Simulation summary

Pca2₁ HfO2, (101) film, ε_biax = +2%, homogeneous ferroelectric switching with a tetragonal intermediate structure by GGA-PBEsol (remark: the same calculation in r2SCAN+rVV10 missed its lab check; real films switch at far lower fields) => intrinsic coercive field from the maximum slope of the switching path, forward 14.2 MV/cm, E_c (intrinsic, max. path slope, backward) 13.4 MV/cm